Simulation summary

YCs<sub>3</sub>Sb<sub>2</sub> in Ibam, No. 72 | r2SCAN+rVV10 | ΔE(VB1–VB2) 0.22 eV
Na2HgOBr2 in Cmcm | r2SCAN+rVV10 | ΔE(VB1–VB2) 0.00 eV